Computed values

otherwise H-covered Si(001)-2×1, reaction CH3* + H* → CH4(g) (recombinative desorption) at facing atoms of two dimer rows (Si-CH3 and Si-H), 2.36 nm² cell
functional: r²SCAN+rVV10
surface-normal dipole of the simulation cell at the TS minus that of the surface before reaction (positive outwards): 0.02 e Å
net charge on the reacting H atom from Hirshfeld population analysis of the transition state: -0.02 e
net charge on the reacting C atom from Hirshfeld population analysis of the transition state: -0.12 e
change in slab dipole per cell along the outward normal from before to after the step, once any volatile product has left: -0.13 e Å